Simulation summary

HSEsol predicts that Al$_2$O$_6$SnZn (P-3m1) (constrained to the CdAl$_2$SnO$_6$ lattice) has a calculated E$_g$ of 0.44 eV.
r²SCAN predicts that Ag2HgSnTe4 (No. 121) has a lowest optical phonon frequency at Γ (imaginary shown as negative) of 22.02 cm⁻¹, a directionally averaged lattice thermal conductivity κ$_L$ at room temperature of 1.131 W/m·K, an in-plane (⊥ c) lattice thermal conductivity at room temperature of 1.145 W/m·K, a c-axis phonon thermal conductivity κ$_{ph}$ at room temperature of 1.104 W/m·K and an average κ$_L$ at room temperature (isotopically pure) of 1.135 W/m·K.